{"formula": "C9H10P2", "sg": "P21", "xc": "HISS", "remark": "doubtful", "electron effective mass [m_0]": 4.09}